B20 MnSi (001) surface in P2₁3, 8.9 Å thick; DFT-PBEsol; work function Φ 4.34 eV
Mn₂Fe₃Ni₇ in Fmmm; DFT-PBEsol (remark: doubtful: it relaxed to a cell whose proportions differ from the given one's by over 8%); average DOS within approximately ±0.4 eV of the Fermi level 1.134 states/eV per atom; DOS spin polarization near EF -2.84 %; largest local magnetic moment (spin contribution) 2.641 μ_B
InGa₃Se₃S in P3m1, Hᵢ[0], 32-atom supercell; PBE+D3(BJ) (remark: doubtful: the moment doesn't fit the electron count, so bands are partly filled on this k-mesh); total magnetization of the cell 0.556 μ_B; largest local magnetic moment (spin contribution) 0.072 μ_B
InGaAs2 in P3m1, (11-20) surface, 6.2 Å film; BLYP; calculated minimum vertical band gap 1.316 eV; vs experiment: bulk Ga0.5In0.5As (alloy, F-43m): band gap = 0.81 eV
YInO₃ in R32; MACE-MPA-0+D3(BJ) (machine-learned potential); K0 150 GPa
HfTi5N6 in P-1; DFT-PBE; average DOS within approximately ±0.4 eV of the Fermi level 0.414 states/eV per atom
Bi₄Sb₂STe₈ in C2/m, sheet, 2 layers thick; r2SCAN+rVV10; ionization potential 5.19 eV
Hf₂N₂ClBr in R3m, sheet, 3 layers thick; PBE+D3(BJ) (remark: doubtful); electron affinity 4.11 eV